{"compound": "NaTaN2", "space_group": "R-3m", "method": "DFT (r2SCAN)", "distance to the next valence band [eV]": 0.00}
{"compound": "C7H7NO3S", "space_group": "P-1", "method": "r2SCAN+rVV10", "distance to the next valence band [eV]": 0.19}